Simulation summary

Co4Mn3Fe (Im-3m) | GGA-PBEsol | compression modulus: 223 GPa
Ba2YAuO6 (barium yttrium gold oxide) (Fm-3m, no. 225) | PET-MAD-S 1.6+D3(BJ) (machine-learned potential) | isotropic aggregate VP: 5.653 km/s | transverse elastic wave velocity in the polycrystal: 3.210 km/s | elastic Debye temperature θD: 434.0 K
Hf2Cu2Si2AsP (P4mm, no. 99) | HSE | average volume per atom: 15.5 Å^3/atom
GeO2 (C2221) | GGA-PBEsol | mass density: 3.540 g/cm^3 | ⟨dNN⟩: 1.741 Å | lattice parameter along the a axis: 5.034 Å | b-axis length: 9.019 Å | lattice parameter c: 8.649 Å | avg. NN distance at the Ge site (4 neighbors): 1.748 Å; vs expt.: GeO2 (phase not stated): density = 4.228 g/cm³ (given as specific gravity)
InAl3N2Sb2 (R3m, no. 160) | GGA-PBEsol (remark: without LO-TO splitting) | top zone-centre optical mode: 694 cm⁻¹
MgCu2In2S5 (Cm), +3% biaxial strain in the (010) plane | r2SCAN+D4 | average volume per atom: 22.1 Å^3/atom
TiTaNbAl5 intermetallic (P4/mmm, no. 123) | HSE | average volume per atom: 16.1 Å^3/atom
RhNi2Mg3 intermetallic (P4/mmm, no. 123) | MACE-MPA-0 (machine-learned potential) | formation energy from the elements: -0.27 eV atom⁻¹
LiIrBi2O6 (lithium iridium bismuth oxide) (R3, no. 146) | PET-OMat-S (machine-learned potential) | lowest ω_opt(Γ) (< 0 if imaginary): 91.55 cm⁻¹
Cu2NiPt intermetallic (P4/mmm, no. 123) | HSE | elastic stiffness constant C33: 218.4 GPa | elastic stiffness constant C44: 83.42 GPa | Poisson's ratio (Voigt–Reuss–Hill average): 0.367 | isotropic aggregate VP: 4.444 km/s | transverse elastic wave velocity in the polycrystal: 2.039 km/s | elastic Debye temperature θD: 295.2 K
MgCd2ZnSe4 (magnesium cadmium zinc selenide) (R3m, no. 160) | GGA-PBEsol | elastic Debye temperature θD: 208.1 K
HfNbSnS6 (hafnium niobium tin sulfide) (R3, no. 146) | vdW-DF2 | N(E) within ~0.2 eV of EF: 0.274 states/eV per atom